Computed values

trigonal Al2PAs (space group #156) by PET-OMAD-S (machine-learned potential) (remark: without LO-TO splitting) => highest zone-center phonon 409 cm⁻¹
tetragonal W2GeSi3 (space group #99) by GGA-PBE => volume 14 Å³ per atom
tetragonal CdCu2S2 (space group #139) by r2SCAN meta-GGA => density of states within about 0.2 eV of the Fermi level 0.273 states/eV per atom
cubic LuAg (space group #221) by r2SCAN meta-GGA => bulk modulus 82 GPa